[r²SCAN] tantalum mononitride in P-6m2, No. 187, WC-type, equibiaxial tensile strain in the (0001) plane, relaxed along the plane normal: separation of the tantalum–nitrogen neighbours most extended by the load when biaxially strained by 0% = 2.226 Å, separation of the tantalum–nitrogen neighbours most extended by the load when biaxially strained by 0.8% = 2.233 Å, separation of the tantalum–nitrogen neighbours most extended by the load when biaxially strained by 2% = 2.245 Å, separation of the tantalum–nitrogen neighbours most extended by the load when biaxially strained by 4% = 2.266 Å, separation of the tantalum–nitrogen neighbours most extended by the load when biaxially strained by 6% = 2.288 Å, separation of the tantalum–nitrogen neighbours most extended by the load when biaxially strained by 8% = 2.311 Å